Computed values

Task: estimate the DFT (r2SCAN) result for Ba2ThHfO6 [I4/m].
Answer: electron effective mass for density of states calculations 1.9 m₀, conduction-band effective DOS at room temperature 6.6e+19 per cm³, spacing of the two lowest CBs 0.00 eV, hole effective mass 1.2 m₀, hole density-of-states effective mass 9.3 m₀ and effective density of states in the valence band at room temperature 7.2e+20 per cm³